First-principles data

KSnH (P21/m) | r²SCAN | electron effective mass m*: 0.16 mₑ